| formula | symmetry | method | result |
|---|---|---|---|
| Sc2IrO6 | P42/mnm | DFT-r2SCAN | ρ 5.98 g/cm3; signed distance to the hull of all other phases (positive above) 47 meV/atom; cohesive energy per atom 6.00 eV/atom |
| D022 VPt3 | I4/mmm | DFT-r2SCAN | ρ 17.91 g/cm3; signed distance to the hull of all other phases (positive above) 5 meV/atom; cohesive energy per atom 5.92 eV/atom; D(E_F) 0.72 per eV per atom |
| ZnBe3Te4 | P-43m | DFT-r2SCAN | ρ 5.19 g/cm3; signed distance to the hull of all other phases (positive above) 17 meV/atom; cohesive energy per atom 3.22 eV/atom |
| SiAsS | P-1 | vdW-DF3-opt2 | ρ 3.28 g/cm3; signed distance to the hull of all other phases (positive above) 57 meV/atom |
| Ti2CuSi4 | Cmcm | DFT-r2SCAN | ρ 4.65 g/cm3; signed distance to the hull of all other phases (positive above) -6 meV/atom; cohesive energy per atom 5.05 eV/atom; D(E_F) 0.31 per eV per atom |
| NaTi4Te8 | R-3m | r²SCAN+rVV10 | ρ 5.35 g/cm3; signed distance to the hull of all other phases (positive above) 17 meV/atom; cohesive energy per atom 4.00 eV/atom; D(E_F) 0.44 per eV per atom |
| V3CP | Cmcm | DFT-PBEsol | ρ 5.92 g/cm3; signed distance to the hull of all other phases (positive above) 2 meV/atom; D(E_F) 0.72 per eV per atom |
| K2NaAs | P63/mmc | r²SCAN+rVV10 | ρ 2.31 g/cm3; signed distance to the hull of all other phases (positive above) -22 meV/atom; cohesive energy per atom 2.03 eV/atom |